Calculated properties

Randomly placed interstitial H atoms in WSi2 in I4/mmm (3.2 per 100 lattice sites, atoms at rest, averaged over directions) was studied in PBEsol + Kubo-Greenwood (remark: not checked against measurements; over 15% unsure, as the sampled cells differ; the extrapolation to zero broadening is over 20% unsure; the cells have too few levels near the Fermi level for a sure extrapolation; may be somewhat high, as the method gives the perfect crystal a resistivity too; the host has few or slow carriers, so it may be off severalfold), where its residual (zero-temperature) resistivity equals 5.2 μΩ cm and its residual electrical resistivity normalized by defect concentration equals 1.6 μΩ cm per % of sites.

Mg at the coincidence interface of Cu(111) with O-terminated α-quartz SiO2(0001) (one solute atom per 0.66 nm², matched at 4:1 surface cells, rotated by 0°, SiO2 strained by 2.8% and 2.8%) was studied in r2SCAN (remark: not checked against measurements; an idealized interface, with no sites tried inside the SiO2), where its solute binding energy at the most stable site relative to a substitutional site in bulk Cu, negative if bound equals -3.10 eV.

the aqueous cleavage of the Ge-O bond of GeH2(SiH3)-OH (a cluster model of SiGe) by OH⁻ (extra explicit waters: 3, etchant: 1 M, mechanism: associative) was studied in PBE0-D3(BJ)/SMD//B3LYP-D4 (remark: this method missed its lab check; the change with temperature is unreliable), where its log10(k_Eyring/s⁻¹) per bond at 80 °C with 1 mol/L etchant equals 5.3.

Within r2SCAN+rVV10, the reaction Mo(NtBu)2(NMe2)2 → Mo(NtBu)2(NMe2)* + NMe2* (Mo(NtBu)2(NMe2)2 = bis(tert-butylimido)bis(dimethylamido)molybdenum) at a full inhibitor layer of acetylacetone (enol) (bound by Hacac → C5H7O2* + ½ H2; 3.3 per nm²), less one molecule per cell, on bare Mo(110) (1.54 nm² cell) is found to have a transition-state Mo-N distance of the reacting pairs, shorter of the two of 2.63 Å, a transition-state Mo-N distance of the reacting pairs, longer of the two of 2.74 Å and a reacting Mo-Mo distance at the TS of 4.26 Å.